Simulation summary

According to hybrid DFT (HSE06), Sn substituting for Al in PtZn2Al in #194 (1 out of 8) has a N(E) within ~0.4 eV of E_F of 0.183 states/eV per atom.
According to DFT (r2SCAN), a neutral C-site vacancy (site 4 of 4) in Ge7SiC4 in #156 (calculated in a cell of 36 atoms) has a N(E) within ~0.4 eV of E_F of 0.202 states/eV per atom.
At the vdW-DF level, S substituting for O (2-fold site) in WInO4 in #14 (1 out of 16) shows a N(E) within ~0.4 eV of E_F of 0.342 states/eV per atom.
According to AM05, Lu substituting for Ca in infinite-layer CaCuO2 (1 out of 8) has a N(E) within ~0.4 eV of E_F of 0.167 states/eV per atom.
According to r²SCAN+rVV10, Ru2CoAl3 in #164 has a N(E) within ~0.4 eV of E_F of 0.661 states/eV per atom.
At the optPBE-vdW level, Ag substituting for Ti (8-fold site) in hexagonal Ti5Si3 (1 out of 30) shows a N(E) within ~0.4 eV of E_F of 0.748 states/eV per atom.
At the hybrid DFT (HSE06) level, Cu substituting for Ir (next to 12 Ir) in Ir3Rh in #123 (1 out of 24) shows a N(E) within ~0.4 eV of E_F of 0.744 states/eV per atom.
At the DFT (PBEsol) level, Mn substituting for vanadium in CsCl-type VRu (6.25% Mn doping) shows a N(E) within ~0.4 eV of E_F of 1.362 states/eV per atom, a spin polarisation near the Fermi level of -1.35 %, a net μ_spin per cell of 4.186 μ_B and a largest atomic spin magnetic moment of 3.327 μ_B.
According to DFT (r2SCAN), Ga6NSb3As2 in Pm has a N(E) within ~0.4 eV of E_F of 0.134 states/eV per atom.
At the DFT (r2SCAN) level, V2TaNbO8 in #35 shows a N(E) within ~0.4 eV of E_F of 0.162 states/eV per atom, a spin polarisation near the Fermi level of 99.85 % and a largest atomic spin magnetic moment of 1.823 μ_B.
According to DFT (r2SCAN), Ge5Se6 in #12 has a N(E) within ~0.4 eV of E_F of 0.402 states/eV per atom.
At the DFT (PBEsol) level, Ba3Ca3Mg2 in #12 shows a N(E) within ~0.4 eV of E_F of 1.238 states/eV per atom.
At the HSEsol level, a neutral Ti-on-Mo antisite (next to 8 Mo) in Ti2VMo5 in #139 (calculated in a cell of 32 atoms) shows a N(E) within ~0.4 eV of E_F of 0.963 states/eV per atom.
According to vdW-DF, a neutral Al-on-Ag antisite in Ti2AgAl3 in P3m1 (24-atom cell) has a N(E) within ~0.4 eV of E_F of 0.709 states/eV per atom.
At the DFT (r2SCAN) level, a neutral Pd-on-Ta antisite in TaPd6Zn in #123 (calculated in a cell of 32 atoms) shows a N(E) within ~0.4 eV of E_F of 0.689 states/eV per atom.
According to r²SCAN+SOC, Pt substituting for Rh in HfRh4Zn2Al in #123 (1 out of 16) has a N(E) within ~0.4 eV of E_F of 0.203 states/eV per atom.